r2SCAN gives sodium zinc aluminum selenide (NaZn2AlSe4) [I-42m, tetragonal] a lowest optical phonon at the zone centre (negative if imaginary) of 61.58 cm⁻¹. r2SCAN+D4 gives In3Ga3NP4As [P1, triclinic] (-0.75% (010) biaxial strain) an energy relative to the unstrained cell of 1.197 meV/atom and a mean in-plane stress, positive in tension of -1.216 GPa. HSE06 predicts that cadmium tin bromide (CdSnBr6) [R-3, rhombohedral] has a computed band gap of 1.98 eV. LDA predicts that Zn2InSn2 intermetallic [I4/mmm, tetragonal] has a volume of 22.1 Å³/atom.